Q: What does HSE06 (partly with r2SCAN force constants) + T-matrix and Boltzmann transport give for a substitutional H impurity at the N site (H_N) in β-Si3N4 (H_N on the 2c site (3-fold axis), q = -2, relaxed to H_i beside V_N, phonon–carrier scattering neglected, 1e20 cm^-3) (remark: the same calculation in r2SCAN missed its lab check on dopants that give free carriers; the defect's scattering is probably a little low; this method makes the pure crystal's conductivity far too high; rough, as an atom is too loosely held to be harmonic)?
A: The average phonon-defect scattering rate at 2 THz is 1.3 ns⁻¹, the average phonon-defect scattering rate at 3 THz is 8.7 ns⁻¹, the average phonon-defect scattering rate at 4 THz is 23 ns⁻¹, the average phonon-defect scattering rate at 6 THz is 130 ns⁻¹, the average phonon-defect scattering rate at 8 THz is 140 ns⁻¹ and the average phonon-defect scattering rate at 12 THz is 150 ns⁻¹.

Q: What does PBEsol (partly with r2SCAN force constants) + T-matrix and Boltzmann transport give for Mn on In's site in bixbyite In2O3 (Ia-3) (C2-symmetric In site, charge +2, 2 unpaired electrons, no free-carrier scattering, 1e20 defects/cm³) (remark: the same calculation in r2SCAN missed its lab check on dopants that give free carriers; the defect's scattering is probably a little low; leaves out scattering by the defect's spin or reorientation)?
A: The average phonon-defect scattering rate at 0.5 THz is 0.041 ns⁻¹, the average phonon-defect scattering rate at 1 THz is 0.64 ns⁻¹, the average phonon-defect scattering rate at 1.5 THz is 3.3 ns⁻¹, the average phonon-defect scattering rate at 2 THz is 13 ns⁻¹, the average phonon-defect scattering rate at 3 THz is 89 ns⁻¹ and the average phonon-defect scattering rate at 4 THz is 91 ns⁻¹.

Q: What does r2SCAN + T-matrix and Boltzmann transport give for a substitutional Ru impurity at the Al site (Ru_Al) in AlN (1 × 10^20 defects per cm^3, each with charge -2 and 3 unpaired electrons, no phonon scattering by free carriers) (remark: this method missed its lab check on dopants that give free carriers; the defect's scattering is probably a little low; leaves out scattering by the defect's spin or reorientation)?
A: The average phonon-defect scattering rate at 2 THz is 5.5 ns⁻¹, the average phonon-defect scattering rate at 3 THz is 260 ns⁻¹, the average phonon-defect scattering rate at 4 THz is 66 ns⁻¹, the average phonon-defect scattering rate at 6 THz is 150 ns⁻¹, the average phonon-defect scattering rate at 8 THz is 170 ns⁻¹ and the average phonon-defect scattering rate at 12 THz is 170 ns⁻¹.

Q: What does HSE06 (partly with r2SCAN force constants) + T-matrix and Boltzmann transport give for interstitial H (H_i) in zinc-blende AlP (q = -1, defect density 1×10²⁰ cm⁻³, without phonon-carrier scattering) (remark: the same calculation in r2SCAN missed its lab check on dopants that give free carriers; the defect's scattering is probably a little low; rough, as an atom is too loosely held to be harmonic)?
A: The average phonon-defect scattering rate at 1 THz is 0.74 ns⁻¹, the average phonon-defect scattering rate at 1.5 THz is 160 ns⁻¹, the average phonon-defect scattering rate at 2 THz is 260 ns⁻¹, the average phonon-defect scattering rate at 3 THz is 45 ns⁻¹, the average phonon-defect scattering rate at 4 THz is 83 ns⁻¹ and the average phonon-defect scattering rate at 6 THz is 42 ns⁻¹.

Q: What does PBEsol (partly with r2SCAN force constants) + T-matrix and Boltzmann transport give for a substitutional Na impurity at the In site (Na_In) in GaInZnO4 (R3m, rhombohedral) (ordered cell, neutral defect density 1e20 cm⁻³) (remark: the same calculation in r2SCAN missed its lab check; the real, disordered material conducts heat much less well)?
A: The average phonon-defect scattering rate at 0.5 THz is 0.20 ns⁻¹, the average phonon-defect scattering rate at 1 THz is 3.9 ns⁻¹, the average phonon-defect scattering rate at 1.5 THz is 27 ns⁻¹, the average phonon-defect scattering rate at 2 THz is 61 ns⁻¹, the average phonon-defect scattering rate at 3 THz is 96 ns⁻¹ and the average phonon-defect scattering rate at 4 THz is 98 ns⁻¹.

Task: estimate the r2SCAN + T-matrix and Boltzmann transport result for interstitial Cu (Cu_i) in corundum-type Ga2O3 (q = +1, defect density 1×10²⁰ cm⁻³, without phonon-carrier scattering) (remark: this method missed its lab check on dopants that give free carriers; the defect's scattering is probably a little low; rough, as an atom is too loosely held to be harmonic).
Answer: average phonon-defect scattering rate at 1.5 THz 4.2 ns⁻¹, average phonon-defect scattering rate at 2 THz 15 ns⁻¹, average phonon-defect scattering rate at 3 THz 100 ns⁻¹, average phonon-defect scattering rate at 4 THz 89 ns⁻¹, average phonon-defect scattering rate at 6 THz 86 ns⁻¹ and average phonon-defect scattering rate at 8 THz 130 ns⁻¹

Task: estimate the HSE06 (partly with r2SCAN force constants) + T-matrix and Boltzmann transport result for a substitutional As impurity at the Zn site (As_Zn) in ZnTe (q = +1, defect density 1×10²⁰ cm⁻³, without phonon-carrier scattering) (remark: the same calculation in r2SCAN missed its lab check on dopants that give free carriers; the defect's scattering is probably a little low; from a small supercell, whose images affect the defect strongly).
Answer: average phonon-defect scattering rate at 0.5 THz 0.91 ns⁻¹, average phonon-defect scattering rate at 1 THz 52 ns⁻¹, average phonon-defect scattering rate at 1.5 THz 64 ns⁻¹ and average phonon-defect scattering rate at 2 THz 34 ns⁻¹